{"compound": "Zn2Cd2MgTe5", "space_group": "Imm2, orthorhombic", "method": "LDA", "calculated E_gap [eV]": 0.88}
{"compound": "orthorhombic SnCd2O4", "system": "uniaxial strain ∥ [001]: +2.25%", "method": "AM05", "calculated E_gap [eV]": 0.46}
{"compound": "Ba2SiTe4", "space_group": "P2_1/m, monoclinic", "method": "DD-PBE0", "calculated E_gap [eV]": 2.07}
{"compound": "ZrLiCsBr4Cl2", "space_group": "C2, monoclinic", "method": "HSE06", "calculated E_gap [eV]": 4.24}
{"compound": "Mg3Ba3AsP2H3", "space_group": "R3, rhombohedral", "method": "HSE06", "calculated E_gap [eV]": 2.56}
{"compound": "CoRhBaAs2", "space_group": "F222, orthorhombic", "method": "r2SCAN", "calculated E_gap [eV]": 0.00}
{"compound": "AlGaSc2N4", "space_group": "C2/m, monoclinic", "method": "LDA", "calculated E_gap [eV]": 0.98}
{"compound": "Ta2TiMo3", "space_group": "P4/mmm", "method": "PBEsol", "calculated E_gap [eV]": 0.00}
{"compound": "Rb2TeO3", "space_group": "P321", "method": "HSE06", "calculated E_gap [eV]": 4.73}
{"compound": "CdScNaH6", "space_group": "P-6, hexagonal", "method": "HSE06", "calculated E_gap [eV]": 3.10}
{"compound": "MnNb5", "space_group": "Cmmm, orthorhombic", "method": "PBEsol", "calculated E_gap [eV]": 0.00}
{"compound": "Pd4TiMg3", "space_group": "P4/mmm, tetragonal", "method": "BLYP", "calculated E_gap [eV]": 0.00}